r2SCAN + transition-state theory run on oxygen vacancy in amorphous In–Ga–Zn–O (In:Ga:Zn = 2:1:1), 171-atom supercell, sample 8 (remark: a learned potential made the glass; not checked against measurements) finished: activation energy for defect diffusion (charge +2, 100–400 °C) = 1.59 eV, log10 of the frequency factor D0 for diffusion in cm²/s, charge +2, 100–400 °C = -2.1
DFT-PBEsol run on perovskite-structured LaScO3, (001) epilayer, biaxial strain -1%, SG P21/m, pseudocubic a ≤ b, single domain, T = 0 K, const. strain (remark: not checked against measurements) finished: out-of-plane dielectric constant between fields of ±1 MV/cm = 32.8, induced polarization along the film normal at E = 1 MV/cm = 2.81 μC/cm², energy stored per unit volume at a through-thickness field of 1 MV/cm = 1.42 J/cm³